| compound | space group | system | method | remark | result |
|---|---|---|---|---|---|
| MnTiMoCo | P4mm | - | LDA | - | orbital moment of the most magnetic element 0.015 μ_B |
| NbCo<sub>3</sub> | I4/mmm | - | GGA-PBEsol | - | orbital moment of the most magnetic element 0.035 μ_B |
| Mg<sub>6</sub>MnO<sub>8</sub> | Fm-3m | +1% uniaxial deformation along [001] | GGA-PBEsol | doubtful: the differences between the cells may be largely numerical noise or rounding | orbital moment of the most magnetic element -0.016 μ_B |
| V<sub>2</sub>FeCo | P4/mmm | in the Ti<sub>2</sub>FeCo lattice | GGA-PBEsol | - | orbital moment of the most magnetic element 0.047 μ_B |
| MnRhCoSi | F-43m | -3% biaxial strain in the (001) plane | GGA-PBEsol | - | orbital moment of the most magnetic element 0.021 μ_B; elastic strain energy 18.13 meV per atom |
| LiMnBi | P4/nmm | in the LiMnSb lattice | r²SCAN | doubtful | orbital moment of the most magnetic element 0.040 μ_B |
| MnFe<sub>3</sub>PtNi | Pmm2 | - | r²SCAN | doubtful | orbital moment of the most magnetic element 0.043 μ_B |
| CoFeAl | I4mm | - | BEEF-vdW | - | orbital moment of the most magnetic element 0.058 μ_B |
| B2 CoFe | - | +1.6% uniaxial deformation along [001] | rVV10 | - | orbital moment of the most magnetic element 0.060 μ_B; elastic strain energy 1.335 meV per atom; uniaxial stress (+ tensile, − compressive) 2.280 GPa |
| FePt<sub>2</sub>Ga | I4/mmm | -2% uniaxial deformation along [001] | GGA-PBEsol | - | orbital moment of the most magnetic element 0.011 μ_B; elastic strain energy 3.227 meV per atom; uniaxial stress (+ tensile, − compressive) -3.457 GPa |
| Mn<sub>2</sub>CoSi | I4/mmm | - | LDA | - | orbital moment of the most magnetic element 0.014 μ_B; Hill-averaged Poisson ratio 0.297; longitudinal sound velocity v<sub>l</sub> (polycrystalline) 7.331 km/s; v<sub>t</sub> (polycrystal) 3.940 km/s; θ<sub>D</sub> from the mean sound velocity 599.9 K |
| Mn<sub>3</sub>Sn | Fm-3m | -4.5% uniaxial deformation along [001] | GGA-PBEsol | not the ground state; doubtful | orbital moment of the most magnetic element 0.021 μ_B; elastic strain energy -120.4 meV per atom; uniaxial stress (+ tensile, − compressive) -3.038 GPa |